{"formula": "c-Si", "case": "As_{Si}–V_{Si} complex, charge 0, spin 1/2, about Cs symmetry, nucleus: Si with 3 Si at 2.36 to 2.49 Å, 3.66 Å from the atom with the most spin, mean of 2 alike", "xc": "DD-PBE0 on HSE06 geometries", "net spin within the atom's Voronoi cell [electrons]": 0.027}